[DD-PBE0 on HSE06 geometries] 4H-carborundum, complex formed by a Si-on-C antisite defect and an O interstitial defect, 4H polytype, charge -1, spin 1/2, on the hexagonal site of C, about Cs symmetry, nucleus: Si with 3 C at 1.86 to 1.89 Å and 1 Si at 2.22 Å, 2.22 Å from the atom with the most spin (remark: this charge is never the stable one): net unpaired spin inside the atomic Voronoi polyhedron = 0.175 electrons
[DD-PBE0 on HSE06 geometries] monoclinic hafnium dioxide, Se at the O position, charge +1, spin 1/2, on the O site with 3 Hf at a mean 2.08 Å, about C1 symmetry, nucleus: Se with 2 O at 2.44 to 2.55 Å and 4 Hf at 2.49 to 2.91 Å, part of the defect and with the most spin (remark: this charge is never the stable one): net unpaired spin inside the atomic Voronoi polyhedron = 0.535 electrons
[DD-PBE0 on HSE06 geometries] Si (elemental silicon), complex formed by Bi at a substitutional site and Te at a substitutional site, charge 0, spin 1/2, about C3v symmetry, nucleus: Si with 4 Si at 2.36 Å, 4.48 Å from the atom with the most spin, mean of 3 alike, the higher in isotropic coupling's size of 2 such (remark: probably depends on the cell's size): net unpaired spin inside the atomic Voronoi polyhedron = 0.003 electrons
[DD-PBE0 on HSE06 geometries] ordered Hf0.5Zr0.5O2 in Pc, no. 7, complex formed by N at the O position and Si at the Hf position, polar orthorhombic phase, Hf and Zr in alternate (001) planes, charge 0, spin 1/2, on the O site with 2 Hf and 1 Zr at a mean 2.11 Å, about C1 symmetry, nucleus: Hf with 6 O at 2.10 to 2.22 Å and 1 N at 2.25 Å, 2.25 Å from the atom with the most spin (remark: this charge is never the stable one): net unpaired spin inside the atomic Voronoi polyhedron = -0.003 electrons